Calculated properties

## (Li, Y) co-doped layered hexagonal ZnO with 16.7% Li and 16.7% Y on the cation sites, layers held flat, cell and ions relaxed to zero stress, single Zn32Li8Y8O48 SQS cell
GGA-PBEsol results
remark: not checked against measurements
relative energy with respect to the wurtzite phase: 63.2 meV per formula unit

## the aqueous cleavage of the Si-H bond of Si-H at a corner of a ten-atom cage cut from silicon and capped with H, as on a (111) face (a cluster model of silicon) by acid hydrolysis with H3O⁺, 3 further explicit waters, etchant at 1 mol/L, direct path with no adduct
B3LYP-D4/C-PCM results
remark: this method missed its lab check; probably too high, as the hydronium must stay beside the bond
free energy rise between the two structures that determine the ωB97M-V barrier (25 °C): 198.1 kJ mol⁻¹

## bixbyite-In2O3(001)/a-Al2O3 heterostructure, O atom (bonded to 1 Al at 1.80 Å and 2 In at 2.08 to 2.14 Å; 2.9 Å from the defect's centre; 0.1 Å into the amorphous Al2O3 from the interface) at an O vacancy with added Cl (charge +1; 2.5 Å into the bixbyite In2O3 from the interface) in a stack
HSE06 ΔSCF results
remark: atoms' shifts narrowly missed their lab check; one small model of the interface; includes a wider rearrangement of the stack; includes this model's interface dipole
core-level O 1s binding-energy shift (relative to the mean line inside the bixbyite In2O3 without the defect): 0.11 eV

## splitting of the silicon–hydrogen bond of SiH(SiH3)(OH)–H (a cluster mimicking silicon) by the F⁻ anion in water, microsolvated by 3 extra waters, 1 mol/L etchant, associative route
ωB97M-V/SMD//B3LYP-D4 results
remark: this method missed its lab check; no saddle was found, so a constrained structure stands in for it
Gibbs free energy of the first transition state (Si-F bond formation) relative to the separated reactants at 25 °C: 48.0 kJ mol⁻¹

## otherwise clean 2×1 surface of fully strained Si0.5Ge0.5(001) on Si, in-plane strain −2.0%, reaction CH2* → CH* + H* (decomposition of an adsorbed fragment; the group's H moves to a surface Ge atom that is bonded to its site) bridging neighbouring atoms of two dimers in one row (Si and Si), 2.36 nm² surface cell
r²SCAN+rVV10 results
remark: this method missed its lab check on barriers; a state with two lone dangling bonds may have a lower, spin-polarized form; one random arrangement of the alloy; other bonds change too; the path was followed in a higher electronic state
activation barrier: 2.27 eV

## gaseous PtH(GeH3)Cl2(CO)
ωB97X-D3(BJ) results
remark: a species has a lower, rearranged form
μ: 5.98 D

## transition state of the gas-phase ligand exchange Pt(CH3)2(cod) + SiH2I2 → Pt(CH3)(cod)I + SiH2ICH3, singlet path, step 1 of 2; cod: 1,5-cyclooctadiene
ωB97X-D3(BJ) results
length of the Pt–C bond that is cleaved in the reaction: 2.04 Å
Pt-C MBO (bond broken on reaction): 1.00
length of the Si–I bond that is cleaved in the reaction: 2.66 Å
Si-I MBO (bond broken on reaction): 0.83
platinum–iodine distance for the bond that the reaction forms: 3.83 Å
MBO(Pt–I) for the bond formed during the reaction: 0.07

## CoSi2 [Fm-3m], cleavage through a sheet of As on Si sites in the (111) plane, fluorite-type structure, 2.05 As per nm² or 1 per 4 primitive cells of the plane, neutral cell, cut between atomic planes 1.53 Å apart, with Si outermost on both sides
r²SCAN results
traction at a rigid opening displacement of 2.2 Å: 1.73 GPa

## zircon-type HfSiO4, La-vacancy pair (La_Hf–Vac_O), charge 0, spin 1/2, about Cs symmetry, nucleus: Hf with 7 O at 2.04 to 2.25 Å, 3.16 Å from the atom with the most spin
DD-PBE0 on HSE06 geometries results
remark: this charge is never the stable one; the isotropic part lacks core polarization
¹⁷⁷Hf Fermi contact hyperfine interaction: -4.93 MHz
dipolar ¹⁷⁷Hf hyperfine coupling constant T (A∥ = a_iso + 2T): 1.99 MHz

## hafnium zirconium oxide (HfZrO4) [Pc], N-N pair (N_O–N_O), polar orthorhombic phase, Hf and Zr in alternate (001) planes, charge +1, spin 1/2, on the O site with 1 Hf and 2 Zr at a mean 2.11 Å and the O site with 1 Hf and 2 Zr at a mean 2.11 Å, about C1 symmetry, nucleus: Hf with 6 O at 2.05 to 2.23 Å and 2 N at 2.16 to 2.90 Å, 2.16 Å from the atom with the most spin
PBEsol on HSE06 geometries results
Voronoi spin population of the atom: 0.005 electrons

## (0001)-oriented beta-Si3N4 with surface concentrations of 6.0 NH2/nm2 and 6.0 NH/nm2, reaction N-SiH2(NMe2)* + NH3 → N-SiH2(NH2)* + HNMe2 (co-reactant's ligand exchange; following N-H* + SiH2(NMe2)2 → N-SiH2(NMe2)* + HNMe2; the grafted Si is bonded to one NH of the surface), 1.50 nm² supercell
HSE06-D3(BJ)//r²SCAN+rVV10 with a ωB97M-V cluster correction results
remark: not checked against measurements
binding energy of the reactant to the surface (negative if bound): -0.27 eV
reaction energy from separated reactants to separated products: 0.12 eV
E(adsorbed products before desorption) − E(separated reactants): -0.12 eV
desorption energy of the gaseous byproduct: 0.24 eV

## wurtzite GaN [P6_3mc], As-Be pair (As_N–Be_Ga), charge +1, Cs symmetry, local vibrational mode: the highest of 7
r²SCAN results
remark: the structure may be metastable in r2SCAN; the structure changed as it relaxed; may lie within the host's longitudinal optical band
harmonic wavenumber ν̃: 764 cm^-1